First-principles data

According to MACE-MPA-0 (machine-learned potential), NaMgBiI6 in #149 has a volume of 41.8 Å³/atom. According to DFT-HSE06, Sc2Se2Te in #71 (+1% biaxial strain in the (001) plane) has a longest distance from Te to its first shell of neighbours of 2.911 Å and a strain normal to the (001) plane of -0.754 %. At the GLLB-SC level, Cd5ZnSSe5 in #156 shows a calculated band gap of 1.42 eV. According to DFT-r2SCAN, Nb4W2Si3Ge in Cm has a density of states within about 0.4 eV of the Fermi level of 0.550 states/eV per atom and an energy relative to the Amm2 order of 1.139 meV/atom. According to AM05, Ca2AlCrF10 in #2 (at 6 GPa) has a largest spin moment on one atom of 2.718 μB. According to DFT-HSE06, W2MoNi in #225 has a calculated band gap of 0.00 eV. According to PBE0@PBE, Rb2Sn2O3 in #166 (+2.4% shear strain between [1-100] and [0001]) has a calculated band gap of 2.32 eV. According to rVV10, C4H4N8O2 in #14 (remark: without LO-TO splitting) has a highest zone-center phonon of 3268 cm-1. At the GLLB-SC level, SnGe3Se3Te in #6 (+2.25% shear strain between [010] and [100]) shows an electron effective mass of 0.25 m_e. According to DFT (LDA), ScTiRu6B in #119 has a density of states within about 0.4 eV of the Fermi level of 1.226 states/eV per atom. According to DFT-HSE06, Mg4Ge3Se5Te2 in #160 has a calculated band gap of 1.02 eV. At the PET-OMat-S (machine-learned potential) level, CuGaSnSe4 in #74 shows a formation energy of -0.35 eV/atom. According to rev-vdW-DF2, SnZnO2 in P21/m has a formation energy of -1.34 eV/atom. According to GLLB-SC, orthorhombic FeSi2 (-3% biaxial strain in the (010) plane, other dimensions held) has an electron effective mass of 3.30 m_e. According to DFT-PBEsol, HfNb3N2 in #99 (on the lattice of HfW3N2) has a density of states within about 0.2 eV of the Fermi level of 0.595 states/eV per atom, a shear modulus (Hill average) of 130.1 GPa, a Young's modulus (Hill average) of 342.6 GPa, an elastic constant C11 of 484.8 GPa, an elastic constant C12 of 227.8 GPa and an elastic constant C13 of 218.2 GPa. According to HSE06+D3(BJ), C18H10Se2 in #14 (remark: without LO-TO splitting) has a highest zone-center phonon of 3231 cm-1. At the DFT-PBEsol level, SrHfTeO6 in P312 shows a formation energy of -2.49 eV/atom. According to r2SCAN+D3(BJ), Ag2TeCl6 in #148 (+1% biaxial strain in the (11-20) plane, other dimensions held) has a mean distance to the nearest neighbour of 2.584 Å and a shortest distance from Cl to its first shell of neighbours of 2.561 Å. At the DFT-r2SCAN level, CaTa7O9 in P4/mmm shows a bulk modulus of 237 GPa. According to DFT-HSE06, CrAs2 in #34 (at 5 GPa) has a calculated band gap of 0.00 eV. At the DFT-PBEsol level, SrCuMnGe2 in I-4m2 shows a volume of 18.5 Å³/atom. According to WC, MgLi2SnS4 in I-42m has a formation energy of -1.09 eV/atom. At the PBEsol+DMFT level, InCuFe2S4 in #121 (-0.75% biaxial strain in the (001) plane) shows a largest lasting moment of a d shell in the paramagnet of 2.869 μB and a largest instantaneous moment of a d shell of 3.018 μB. At the TM level, Ti2PdAuGa4 in #38 (on the lattice of Sc2PdAuGa4) shows a density of states within about 0.2 eV of the Fermi level of 0.703 states/eV per atom. According to DFT-PBEsol, CoPt7 in #225 (no spin) has a volume of 14.5 Å³/atom. According to DFT-PBEsol, In3GaAs4 in #139 (at 1.5 GPa) has a volume of 21.3 Å³/atom. At the DFT-r2SCAN level, Sr4PdAu3 in #25 (+1.5% uniaxial strain along [001], other dimensions held) (remark: doubtful) shows a density of states within about 0.2 eV of the Fermi level of 0.473 states/eV per atom. According to SCAN, Al6AsP5 in Cm (remark: doubtful: it includes the strain energy of another functional's geometry) has a formation energy of -0.72 eV/atom. According to PBEsol+DMFT, TiSn3S7Se in #160 (-2% uniaxial strain along [0001]) has a largest lasting moment of a d shell in the paramagnet of 0.000 μB and a largest instantaneous moment of a d shell of 1.397 μB. At the rev-vdW-DF2 level, Ti3S2SeTe3 in #146 shows a volume of 23.4 Å³/atom. At the SCAN+rVV10 level, NiW in #221 (on the lattice of NiMn) shows a density of states within about 0.2 eV of the Fermi level of 1.201 states/eV per atom, a mean Fermi velocity of 3.537 10⁵ m/s and a largest spin moment on one atom of 0.009 μB. At the PET-MAD-S 1.6 (machine-learned potential) level, TaNb3As2Sb2 in #8 shows a lowest optical phonon at the zone centre (negative if imaginary) of 95.60 cm⁻¹.